1. SiC (P-6m2): GFN1-xTB (tight binding) electronic DOS in a window of about ±0.2 eV centered on the Fermi energy 0.404 states/eV per atom, average band velocity magnitude at EF 5.701 10⁵ m/s, ΔE relative to P3m1 1356 meV atom⁻¹
2. Ta2Mo2TiC5 (I4/mmm): AM05 electronic DOS in a window of about ±0.2 eV centered on the Fermi energy 0.408 states/eV per atom
3. Ti2SiGe3 (Cm), on the lattice of Sn2SiGe3: DFT-PBE electronic DOS in a window of about ±0.2 eV centered on the Fermi energy 1.000 states/eV per atom
4. NbWO4 (Cmmm): AM05 (remark: doubtful: the average over energy may be far from the value at the Fermi level itself, and can even change the other way) electronic DOS in a window of about ±0.2 eV centered on the Fermi energy 0.479 states/eV per atom
5. LaCeH6 (R-3m): DFT-PBE electronic DOS in a window of about ±0.2 eV centered on the Fermi energy 0.875 states/eV per atom, electron spin polarization in an energy window around EF 99.13 %, largest local magnetic moment (spin contribution) 0.937 μ_B
6. ZrSnTe4, two-dimensional crystal, biaxial strain ε∥ = +1%: DFT-PBEsol (remark: doubtful) electronic DOS in a window of about ±0.2 eV centered on the Fermi energy 0.362 states/eV per atom
7. CdGeCO (P3m1): DFT-r2SCAN electronic DOS in a window of about ±0.2 eV centered on the Fermi energy 0.590 states/eV per atom, average band velocity magnitude at EF 3.150 10⁵ m/s
8. CuTe (Fm-3m): DFT-PBE electronic DOS in a window of about ±0.2 eV centered on the Fermi energy 0.524 states/eV per atom, average band velocity magnitude at EF 9.056 10⁵ m/s
9. Mn3FeSi4 (R3), [1-100]–[11-20] shear strain: +1.5%: DFT-PBEsol electronic DOS in a window of about ±0.2 eV centered on the Fermi energy 0.764 states/eV per atom, electron spin polarization in an energy window around EF -39.18 %, largest local magnetic moment (spin contribution) 0.807 μ_B, strain energy Es 1.159 meV atom⁻¹, τ 2.237 GPa
10. CrMoN2 (P63/mmc), +3.6% equibiaxial strain in (0001): DFT-PBEsol electronic DOS in a window of about ±0.2 eV centered on the Fermi energy 0.665 states/eV per atom, strain energy Es 46.33 meV atom⁻¹, average in-plane stress (tensile positive) 22.29 GPa
11. Re2S3Se (P3m1): rev-vdW-DF2 electronic DOS in a window of about ±0.2 eV centered on the Fermi energy 0.820 states/eV per atom, electron spin polarization in an energy window around EF 7.48 %, largest local magnetic moment (spin contribution) 0.172 μ_B
12. CoAgCu (P3m1): RPBE (remark: not the ground state) electronic DOS in a window of about ±0.2 eV centered on the Fermi energy 0.810 states/eV per atom, average band velocity magnitude at EF 3.864 10⁵ m/s, electron spin polarization in an energy window around EF -64.17 %, largest local magnetic moment (spin contribution) 1.688 μ_B
13. PdMnSi (P-62m), on the lattice of NbMnSi: DFT-PBEsol electronic DOS in a window of about ±0.2 eV centered on the Fermi energy 0.653 states/eV per atom, electron spin polarization in an energy window around EF -46.50 %, largest local magnetic moment (spin contribution) 2.573 μ_B
14. CoAgTe4 (P2/m), +0.75% equibiaxial strain in (001): rev-vdW-DF2 electronic DOS in a window of about ±0.2 eV centered on the Fermi energy 0.560 states/eV per atom, strain energy Es 0.723 meV atom⁻¹, average in-plane stress (tensile positive) 0.655 GPa
15. CoNi6Cu (P4/mmm), -1.6% uniaxial deformation along [001]: optB88-vdW electronic DOS in a window of about ±0.2 eV centered on the Fermi energy 1.178 states/eV per atom, electron spin polarization in an energy window around EF -70.90 %, largest local magnetic moment (spin contribution) 1.661 μ_B
16. CoNi2Ge6 (I4/mmm): DFT-PBEsol electronic DOS in a window of about ±0.2 eV centered on the Fermi energy 0.333 states/eV per atom